{"formula": "Ni", "sg": "I4/mmm", "xc": "r2SCAN+rVV10", "density of states within about 0.2 eV of the Fermi level [states/eV per atom]": 1.043, "mean Fermi velocity [10⁵ m/s]": 4.143, "spin polarisation near the Fermi level [%]": -72.33, "largest spin moment on one atom [μB]": 0.689, "expt.": "Ni (fcc, Fm-3m): ordered moment 0.6 μB (for Ni, 0 K, neutron diffraction)"}